formula & case & functional & remark & quadrupole coupling C_Q of ⁶⁷Zn [MHz] \\
\hline
InGaZnO$_{4}$ with an amorphous structure & Zn atom (bonded to 5 O; 3.38 Å from the defect) at interstitial H (charge -1; as H on metal; nearest metals Ga at 1.7 Å, Zn at 1.7 Å, Zn at 2.8 Å, Ga at 3.1 Å and Zn at 3.2 Å) & LAK on r²SCAN geometries & such values missed their lab check; a learned potential made the glass; usually not the lowest form at this charge & -8.4 \\